Simulation summary

Q: What does r²SCAN+rVV10 give for a full inhibitor layer of aniline (bound by aniline → C6H6N* + ½ H2) on bare Ru(10-10) (0.92 nm² cell, 3.3 molecules per nm²) (remark: this method missed its lab check on layers' densities and losses; this form may be reached only by further steps)?
A: The mean per-molecule reaction energy (ΔE) is -2.23 eV.

Task: estimate the r²SCAN+rVV10 result for a full inhibitor layer of benzaldehyde (bound by benzaldehyde → benzaldehyde*) on bare TiN(100) surface (lateral cell area 1.78 nm², 2.2 molecules per square nanometre) (remark: this method missed its lab check on layers' densities and losses; some of the full layer's molecules are radicals).
Answer: mean per-molecule reaction energy (ΔE) -2.14 eV